rhombohedral manganese iron molybdenum oxide (Mn2FeMoO6) [R3, No. 146]
functional: r2SCAN+U
remark: the magnetic order is undecided
total magnetic moment per atom: 0.6 μ_B/atom

triclinic gallium ruthenium oxide (GaRuO3) [P-1, No. 2]
functional: r²SCAN
remark: the magnetic order is undecided
total magnetic moment per atom: 0.2 μ_B/atom

Ba3La2Sb4 [Pnma]
functional: r²SCAN
E_f: -1.3 eV/atom

tetragonal Be2PI [I-42d, No. 122]
functional: a learned potential, on a structure that the potential relaxed and DFT didn't
MLIP-relaxed volume (no DFT relaxation): 19.26 Å3/atom
MLIP formation energy (MLIP-relaxed structure, no DFT relaxation): -0.398 eV/atom
machine-learned force field energy above the hull of competing phases (MLFF-optimised geometry, not optimised by DFT): 93 meV atom⁻¹